Simulation summary

Nb2Mn3Ge (R-3m)
functional: MACE-MPA-0 (machine-learned potential)
enthalpy of formation: -0.29 eV per atom

Cd5Mn3Se4Te4 (R3m)
functional: PBEsol
remark: not the ground state
enthalpy of formation: -0.29 eV per atom

LaLuSbTe (R3m)
functional: MS1
enthalpy of formation: -1.33 eV per atom

CoMn$_{3}$B$_{2}$ (No. 42)
functional: SevenNet-0 (machine-learned potential)
enthalpy of formation: -0.38 eV per atom